Formula	Space group	Method	Remark	Heat of formation [eV/atom]
Hf3Mg2	R-3m	vdW-DF-C09	-	0.22
Sr2Pd	I4/mcm	PBEsol	-	-0.38
LiAgF2	P63/mmc	RPA@r2SCAN	-	-2.06
AlCoMoNi	Pmmm, orthorhombic	LDA	doubtful: it includes the strain energy of another functional's geometry	-0.12
RbCu3OSe	P3m1	MACE-MPA-0 (machine-learned potential)	-	-0.59
Al3GaN2AsP	Cm	LDA	doubtful: it includes the strain energy of another functional's geometry	-0.67
MgHgTe2	I-42d, tetragonal	PBEsol+D3(BJ)	-	-0.38
Bi4SOSe2Cl4	Cm, monoclinic	MACE-MPA-0+D3(BJ) (machine-learned potential)	doubtful: it relaxed to a cell whose proportions differ from the given one's by over 8%	-0.90
BaGeAs2O8	C2/m, monoclinic	PBEsol	-	-1.80
Sc2SeS	R-3m, rhombohedral	SCAN	-	-1.97
MgZn2S2Te	Imm2, orthorhombic	PBEsol	-	-0.79
Zr4PdZn	P4/mmm, tetragonal	r²SCAN	-	-0.37
FrTl2NbSe3S	Cm	PBEsol	-	-0.73
Ta2WRu	Fm-3m	PBEsol	-	-0.27
Fe2AlGa3O8	R-3m, rhombohedral	PBEsol	not the ground state	-1.82
Mn3HgS3Te	Pmm2	optB86b-vdW	not the ground state; doubtful: it includes the strain energy of another functional's geometry	-0.29